First-principles data

compound	symmetry	theory	result	expt.
ordered ZnSe0.5Te0.5	R3m	hybrid DFT (HSE06)	calculated band-gap energy 1.6 eV	ZnSe0.5Te0.5 (alloy, F-43m): band gap 2.12 eV
LuGa2AlO6	R3	DFT (PBE)	electron effective mass m* 0.32 m_0	-